DFT results

HSE06 predicts that an interfacial N dangling bond backed by two Ga and one Al, with F added, in SiO₂ on the polar faces of Al₀.₂₅Ga₀.₇₅N (1.1 Å into the Al0.25Ga0.75N from interface 2, the N face, (000-1), of Al0.25Ga0.75N against SiO2) (remark: one site in one model; the passivant doesn't stay bonded at the defect; the defect moves or rebonds away from this site) has a net spin magnetic moment in charge state -1 of 1 Bohr magnetons, a shortest bond distance from the F atom, to a neighbouring Si, charge state -1 of 1.783 angstrom, an intrinsic atomic orbital (IAO) partial charge of F in charge state -1 of -0.53 e and a largest local magnetic moment by Hirshfeld analysis, on N, charge state -1 of 0.75 Bohr magnetons. HSE06 gives H interstitial (H_i) near the interface, o-HfO₂(100) on a-SiO₂ (0.7 Å into the amorphous SiO2 from interface 1, bonded to 1 O at charge +1, bonded to 1 Si at charge -1) (remark: one site in one model) a net spin magnetic moment in charge state 0 of 1 Bohr magnetons, a shortest bond distance from the H atom, to a neighbouring Si, charge state 0 of 1.476 angstrom, an intrinsic atomic orbital (IAO) partial charge of H in charge state 0 of -0.16 e and a largest local magnetic moment by Hirshfeld analysis, on O, charge state 0 of 0.79 Bohr magnetons.